B₂NP [R3m, no. 160], (112̄0) surface plane, 5.8 Å film / r²SCAN / surface energy γ -0.06 J/m2
MnFePdNi [P4mm], (110) surface, 7.6 Å film / optB88-vdW (remark: doubtful: it includes the strain energy of another functional's geometry) / surface energy γ 1.98 J/m2
ScInYN3 [P-3m1], C substituting for N (next to 6 In), 5.56% C / LDA (VWN) (remark: doubtful: the moment doesn't fit the electron count, so bands are partly filled on this k-mesh) / total magnetic moment per cell 0.875 Bohr magnetons / max. atomic spin moment ms 0.241 Bohr magnetons
SnSi2 [Imm2], (010) surface, 12.3 Å film, hydrogen-capped / PET-MAD-S 1.6 (machine-learned potential) / surface energy referenced to the bulk and molecular H₂ 0.407 J/m2